{"formula": "orthorhombic Mn₂PtPd", "sg": "Pmmm, orthorhombic", "case": "(110) surface plane, 4.4 Å thick layer", "xc": "PBEsol+SOC", "remark": "not the ground state", "magnetic moment [μB per atom]": 2.27}
{"formula": "orthorhombic NiO₂F", "sg": "C222₁, orthorhombic", "case": "(110) surface plane, 7.9 Å thick layer", "xc": "PBEsol", "magnetic moment [μB per atom]": 0.22}